First-principles data

Within PET-OMat-S (machine-learned potential), Ni6AlSi [P4/mmm] (remark: without LO-TO splitting) is found to have an ω_max(Γ) of 328 cm-1.

Within PBEsol, trigonal Zr2Ru [P-3m1, #164] (with the lattice vectors of Ta2Ru) (remark: without LO-TO splitting) is found to have an ω_max(Γ) of 243 cm-1.

MnP-type WP (+1.5% (001) biaxial strain) was studied in PBEsol (remark: without LO-TO splitting), where its ω_max(Γ) equals 420 cm-1.

Within PET-MAD-S 1.6 (machine-learned potential), hexagonal CsAgTe [P-6m2, #187] (remark: without LO-TO splitting) is found to have an ω_max(Γ) of 130 cm-1.

tetragonal ZrVRu2 [P4/mmm, #123] was studied in r2SCAN (remark: without LO-TO splitting), where its ω_max(Γ) equals 255 cm-1.

CdZn4Se5 [R3m] (-0.75% biaxial strain in the (0001) plane) was studied in HSE06 (remark: without LO-TO splitting), where its ω_max(Γ) equals 242 cm-1.

Within r2SCAN, monoclinic Sr2MgPbS4 [P2/m, #10] (remark: without LO-TO splitting) is found to have an ω_max(Γ) of 279 cm-1.

Within HSE06, tetragonal Mo4N3 [I4/mmm, #139] (remark: without LO-TO splitting) is found to have an ω_max(Γ) of 613 cm-1.